With r²SCAN+rVV10, we obtain for orthorhombic Cu$_{3}$AsS$_{4}$(010) covered by cubic Pt(111) a shortest nearest-neighbor distance across the interface of 2.26 Å and a dipole-induced potential shift at the interface of 0.677 eV. With r²SCAN+rVV10, we obtain for orthorhombic Nb$_{2}$C(100) covered by orthorhombic Zr$_{3}$AlN(001) a work of separation of 3.61 J/m2, a shortest nearest-neighbor distance across the interface of 2.02 Å and a work function difference (Zr$_{3}$AlN minus Nb$_{2}$C) of 0.452 eV. With r²SCAN+rVV10, we obtain for rhombohedral LaCuO$_{2}$(01$\bar{1}$2) covered by cubic Pt(100) a shortest nearest-neighbor distance across the interface of 2.12 Å and a dipole-induced potential shift at the interface of 2.24 eV. With r²SCAN+rVV10 with HSE06 band edges, we obtain for a cubic ZnSe(110)/cubic Na$_{2}$Se(110) heterostructure a band offset VBM(ZnSe) − VBM(Na$_{2}$Se) of 0.651 eV and a band offset CBM(ZnSe) − CBM(Na$_{2}$Se) of 0.0450 eV. Calculations on a TiO$_{2}$(110) [P4$_{2}$/mnm]/orthorhombic Ag$_{2}$GeS$_{3}$(010) heterostructure with r²SCAN+rVV10 with HSE06 band edges yield a band offset VBM(TiO$_{2}$) − VBM(Ag$_{2}$GeS$_{3}$) of -2.18 eV and a band offset CBM(TiO$_{2}$) − CBM(Ag$_{2}$GeS$_{3}$) of -0.425 eV. With r²SCAN+rVV10, we obtain for cubic GaAs(110) covered by cubic MgAg(110) a shortest nearest-neighbor distance across the interface of 2.60 Å and a dipole-induced potential shift at the interface of -0.410 eV. With HSE06 + spin-orbit coupling, we obtain for the GaAs/GaAsSb (Sb content 56.25%) heterojunction on GaAs$_{0.75}$Sb$_{0.25}$(001) a band offset CBM(GaAs$_{0.4375}$Sb$_{0.5625}$) − CBM(GaAs) of 0.253 eV, a band offset VBM(GaAs) − VBM(GaAs$_{0.4375}$Sb$_{0.5625}$) of -0.501 eV, a theoretical bandgap of GaAs of 1.01 eV and a theoretical bandgap of GaAs$_{0.4375}$Sb$_{0.5625}$ of 0.763 eV. With r²SCAN+rVV10 with HSE06 band edges, we obtain for a monoclinic LiTa$_{3}$O$_{8}$(110)/cubic ZnTe(110) heterostructure a band offset VBM(LiTa$_{3}$O$_{8}$) − VBM(ZnTe) of -4.27 eV and a band offset CBM(LiTa$_{3}$O$_{8}$) − CBM(ZnTe) of -1.40 eV. With r²SCAN+rVV10, we obtain for cubic Ge(111) covered by orthorhombic HfTe$_{5}$(010) (remark: this method failed a lab check: work of separation) a work of separation of 0.578 J/m2. With r²SCAN+rVV10 with HSE06 band edges, we obtain for a hexagonal GaN(10$\bar{1}$0)/cubic CdO(100) heterostructure a band offset VBM(GaN) − VBM(CdO) of 1.14 eV and a band offset CBM(GaN) − CBM(CdO) of 3.46 eV. Calculations on the GaSb/In$_{0.5625}$Al$_{0.4375}$As$_{0.9375}$Sb$_{0.0625}$ heterojunction on GaSb(001) with HSE06 + spin-orbit coupling yield a band offset CBM(In$_{0.5625}$Al$_{0.4375}$As$_{0.9375}$Sb$_{0.0625}$) − CBM(GaSb) of -0.379 eV, a band offset VBM(GaSb) − VBM(In$_{0.5625}$Al$_{0.4375}$As$_{0.9375}$Sb$_{0.0625}$) of 0.635 eV, a theoretical bandgap of GaSb of 0.589 eV and a theoretical bandgap of In$_{0.5625}$Al$_{0.4375}$As$_{0.9375}$Sb$_{0.0625}$ of 0.845 eV. Calculations on orthorhombic NiSi(001) on cubic Ca$_{3}$BiN(110) with r²SCAN+rVV10 with HSE06 band edges (remark: this method failed a lab check: a barrier's change between two metals on one substrate) yield an n-type Schottky barrier of 0.264 eV. Calculations on orthorhombic CsS(101) covered by monoclinic InTaO$_{4}$(110) with r²SCAN+rVV10 yield a work of separation of 0.757 J/m2, a shortest nearest-neighbor distance across the interface of 2.56 Å and a dipole-induced potential shift at the interface of 2.52 eV. Calculations on cubic GaSb(100) covered by hexagonal SrCuAs(10$\bar{1}$0) with r²SCAN+rVV10 yield a work of separation of 1.08 J/m2, a shortest nearest-neighbor distance across the interface of 2.51 Å and a dipole-induced potential shift at the interface of -0.386 eV. With r²SCAN+rVV10, we obtain for orthorhombic InBr(110) covered by cubic LaRh$_{2}$(110) (remark: this method failed a lab check: work of separation) a work of separation of 1.93 J/m2. Calculations on Fm-3m Yb(110) on Im-3m W(110) with r²SCAN+rVV10 yield a work of separation of 2.73 J/m2, a shortest nearest-neighbor distance across the interface of 2.74 Å and a work function difference (Yb minus W) of -2.18 eV. Calculations on monolayer WSi$_{2}$N$_{4}$ stacked on monolayer Mo$_{0.5}$W$_{0.5}$Se$_{2}$ with HSE06 with r²SCAN's spin-orbit shift yield a theoretical bandgap of Mo$_{0.5}$W$_{0.5}$Se$_{2}$ of 1.76 eV and a theoretical bandgap of WSi$_{2}$N$_{4}$ of 2.73 eV. Calculations on VTaB (P4$_{2}$/mnm, tetragonal) with r2SCAN yield a V/N of 12.7 Å^3/atom. With r²SCAN+rVV10 with HSE06 band edges, we obtain for a cubic CaS(100)/cubic BAs(110) heterostructure a band offset VBM(CaS) − VBM(BAs) of -1.14 eV and a band offset CBM(CaS) − CBM(BAs) of 0.506 eV. With r2SCAN, we obtain for a Hf$_{2}$Si/Ge(111) Schottky junction an areal energy density of the interface of 0.691 J/m2. Calculations on I4/mmm CsAuCl3(001) on I41/a CaWO4(001) with r²SCAN+rVV10 with HSE06 band edges yield a band offset VBM(CsAuCl$_{3}$) − VBM(CaWO$_{4}$) of 2.57 eV and a band offset CBM(CsAuCl$_{3}$) − CBM(CaWO$_{4}$) of -2.17 eV. With r²SCAN+rVV10 with HSE06 band edges, we obtain for R-3c AlF3(01-12) on P42/nmc HfO2(100) a band offset VBM(AlF$_{3}$) − VBM(HfO$_{2}$) of -7.02 eV and a band offset CBM(AlF$_{3}$) − CBM(HfO$_{2}$) of -2.58 eV. Calculations on a rhombohedral MnTiO$_{3}$(0001)/cubic PbSe(111) heterostructure with r²SCAN+rVV10 with HSE06 band edges yield a band offset VBM(MnTiO$_{3}$) − VBM(PbSe) of -1.57 eV and a band offset CBM(MnTiO$_{3}$) − CBM(PbSe) of 1.47 eV. Calculations on orthorhombic ScAlN$_{2}$(100) [wurtzite (11-20)] covered by hexagonal WC(11$\bar{2}$0) with r²SCAN+rVV10 (remark: this method failed a lab check: work of separation) yield a work of separation of 2.58 J/m2.